Simulation summary

single Cu atom on freestanding 1H-WSe2 monolayer with one Se vacancy in the top Se layer, where it lands from below by r²SCAN+rVV10 (remark: this method missed its lab check) => atom height above the monolayer mid-plane -2.79 Å
single Mg atom on Se-deficient freestanding monolayer 1T-HfSe2, one Se atom removed from the top surface, at the transition state for passing through by r²SCAN+rVV10 => atom height above the monolayer mid-plane 0.16 Å, q_Bader(Mg) 1.62 e, closest Mg–Se distance 2.44 Å, closest Mg–Hf distance 3.00 Å, energy cost of deforming the sheet 3.25 eV
one niobium atom on an unsupported hexagonal BN monolayer with a 21.8° tilt boundary of five- and seven-membered rings, with B-B bonds, where it lands from below by r²SCAN+rVV10 (remark: this method missed its lab check) => atom height above the monolayer mid-plane -1.78 Å
single V atom on Se-deficient freestanding monolayer 1T-PtSe2, one Se atom removed from the top surface, at the transition state for passing through by r²SCAN+rVV10 => atom height above the monolayer mid-plane -1.85 Å, q_Bader(V) 1.20 e, closest V–Se distance 2.32 Å, closest V–Pt distance 2.77 Å, energy cost of deforming the sheet 1.23 eV
one In atom on free-standing monolayer h-BN with a single N vacancy, where it lands from below by r²SCAN+rVV10 (remark: this method missed its lab check) => atom height above the monolayer mid-plane -2.54 Å
single Ti atom on freestanding 1H-WSe2 monolayer with one Se vacancy in the top Se layer, where it lands from above by r²SCAN+rVV10 (remark: this method missed its lab check) => atom height above the monolayer mid-plane 1.88 Å
one zinc atom on an unsupported hexagonal BN monolayer with a 21.8° tilt boundary of five- and seven-membered rings, with B-B bonds, where it lands from above by r²SCAN+rVV10 (remark: this method missed its lab check) => atom height above the monolayer mid-plane 2.78 Å
lone Cu adatom on a suspended 1T-PtSe2 sheet, one layer thick, with a single Pt vacancy, where it lands from above by r²SCAN+rVV10 (remark: this method missed its lab check) => atom height above the monolayer mid-plane 2.42 Å
one W atom on a free-standing trigonal-prismatic (1H) WSe2 monolayer missing two adjacent Se atoms from its upper face, where it lands from above by r²SCAN+rVV10 (remark: this method missed its lab check) => atom height above the monolayer mid-plane 1.74 Å
one Al atom on free-standing monolayer 1H-MoS2 with a vacancy of one Mo and three of its S neighbours (cut from the upper face), where it lands from above by r²SCAN+rVV10 (remark: this method missed its lab check) => atom height above the monolayer mid-plane -0.16 Å
one iron atom on a suspended hexagonal BN single layer with one nitrogen monovacancy, at the transition state for passing through by r²SCAN+rVV10 => atom height above the monolayer mid-plane -0.10 Å, q_Bader(Fe) -0.37 e, Hirshfeld magnetic moment of Fe 1.09 Bohr magnetons, total magnetic moment 1 Bohr magnetons, closest Fe–B distance 1.75 Å, energy cost of deforming the sheet 3.31 eV
single Sn atom on S-deficient freestanding monolayer 1T-HfS2, one S atom removed from the top surface, where it lands from above by r²SCAN+rVV10 (remark: this method missed its lab check) => atom height above the monolayer mid-plane 2.52 Å
one potassium atom on an unsupported hexagonal BN monolayer with a 21.8° tilt boundary of five- and seven-membered rings, with N-N bonds, where it lands from below by r²SCAN+rVV10 (remark: this method missed its lab check) => atom height above the monolayer mid-plane -3.10 Å
single Na atom on freestanding 1H-WSe2 monolayer with one Se vacancy in the top Se layer, at the transition state for passing through by r²SCAN+rVV10 => atom height above the monolayer mid-plane -1.04 Å, q_Bader(Na) 0.76 e, Hirshfeld magnetic moment of Na 0.01 Bohr magnetons, total magnetic moment 1 Bohr magnetons, closest Na–Se distance 2.41 Å, closest Na–W distance 2.61 Å
one platinum atom on a suspended hexagonal BN single layer with one nitrogen monovacancy, at the transition state for passing through by r²SCAN+rVV10 => atom height above the monolayer mid-plane 0.31 Å, q_Bader(Pt) -1.26 e, Hirshfeld magnetic moment of Pt 0.13 Bohr magnetons, total magnetic moment 1 Bohr magnetons, closest Pt–B distance 1.87 Å, energy cost of deforming the sheet 3.73 eV
one Bi atom on a free-standing trigonal-prismatic (1H) WS2 monolayer missing two adjacent S atoms from its upper face, where it lands from above by r²SCAN+rVV10 (remark: this method missed its lab check) => atom height above the monolayer mid-plane 2.20 Å
one Na atom on free-standing monolayer 1T-PtSe2 with one Pt vacancy, where it lands from below by r²SCAN+rVV10 (remark: this method missed its lab check) => atom height above the monolayer mid-plane -2.24 Å
one Bi atom on free-standing monolayer 1T-SnS2 with one S vacancy in the upper face, at the transition state for passing through by r²SCAN+rVV10 => atom height above the monolayer mid-plane 1.55 Å, q_Bader(Bi) 0.35 e, Hirshfeld magnetic moment of Bi 0.38 Bohr magnetons, total magnetic moment 1 Bohr magnetons, closest Bi–S distance 2.62 Å, closest Bi–Sn distance 2.96 Å
single Pt atom on Se-deficient freestanding monolayer 1T-HfSe2, one Se atom removed from the top surface, where it lands from above by r²SCAN+rVV10 (remark: this method missed its lab check) => atom height above the monolayer mid-plane 1.48 Å
one Fe atom on a free-standing trigonal-prismatic (1H) WS2 monolayer missing two adjacent S atoms from its upper face, at the transition state for passing through by r²SCAN+rVV10 => atom height above the monolayer mid-plane 0.00 Å, q_Bader(Fe) 0.28 e, Hirshfeld magnetic moment of Fe 1.70 Bohr magnetons, total magnetic moment 2 Bohr magnetons, closest Fe–S distance 2.15 Å, closest Fe–W distance 2.26 Å
one aluminum atom on an unsupported hexagonal BN monolayer with a 21.8° tilt boundary of five- and seven-membered rings, with N-N bonds, at the transition state for passing through by r²SCAN+rVV10 (remark: the highest hop lies on one face, not in the crossing) => atom height above the monolayer mid-plane 2.29 Å, q_Bader(Al) 0.48 e, Hirshfeld magnetic moment of Al 0.42 Bohr magnetons, total magnetic moment 1 Bohr magnetons, closest Al–N distance 2.10 Å, energy cost of deforming the sheet 0.72 eV
single Mg atom on S-deficient freestanding monolayer 1T-HfS2, one S atom removed from the top surface, at the transition state for passing through by r²SCAN+rVV10 => atom height above the monolayer mid-plane 0.65 Å, q_Bader(Mg) 1.65 e, closest Mg–S distance 2.32 Å, closest Mg–Hf distance 2.94 Å, energy cost of deforming the sheet 4.04 eV
single Pt atom on freestanding monolayer 1H-MoS2 with an O_S substitutional defect in the upper face, at the transition state for passing through by r²SCAN+rVV10 => atom height above the monolayer mid-plane 0.18 Å, q_Bader(Pt) 0.04 e, Hirshfeld magnetic moment of Pt 0.20 Bohr magnetons, total magnetic moment 0 Bohr magnetons, closest Pt–O distance 2.08 Å, closest Pt–S distance 2.29 Å
one Ta atom on free-standing monolayer 1H-MoTe2 with one Te vacancy in the upper face, where it lands from above by r²SCAN+rVV10 (remark: this method missed its lab check) => atom height above the monolayer mid-plane 1.80 Å